DFT results

Crystal	Case	Theory	Remark	¹⁷O C_Q [MHz]
amorphous In-Ga mixed oxide with a molar In-to-Ga ratio of 1:1	O atom (bonded to 2 In and 1 Ga; 2.78 Å from the defect) at an O vacancy holding one H (charge -1; as H on metal; the missing O was bonded to 2 In and 1 Ga; nearest metals Ga at 1.7 Å, In at 2.3 Å, In at 2.4 Å, Ga at 3.1 Å and In at 3.2 Å)	HSE06 on r2SCAN geometries	such values missed their lab check; a learned potential made the glass; metals trap two of the electrons, and in HSE06 such forms are almost never as stable as charge +1	-5.67